With PET-MAD-S 1.6 (machine-learned potential), we obtain for CsRbSe in F-43m, #216 a bulk modulus B of 14 GPa.

Calculations on YNbAl4 in F-43m, #216 with PBEsol yield a bulk modulus B of 112 GPa.

Calculations on SrMg2CuGa in I4mm, #107 with PET-OMAD-S (machine-learned potential) yield a bulk modulus B of 41 GPa.

Calculations on Mg4LaCd in P4/mmm, #123 with HSE06 yield a bulk modulus B of 38 GPa.

Calculations on Ga2AlN2P in P3m1, #156 with MACE-MPA-0 (machine-learned potential) yield a bulk modulus B of 111 GPa.

With r²SCAN, we obtain for zincblende CdTe a bulk modulus B of 41 GPa. Experiment gives it a bulk modulus of 42.1 GPa.

Calculations on TeO3 in R-3c, #167 (pressure: 4 GPa) with PET-OMAD-S (machine-learned potential) yield a bulk modulus B of 112 GPa.

With LDA, we obtain for ScInTe2 in P63/mmc, #194 a bulk modulus B of 41 GPa.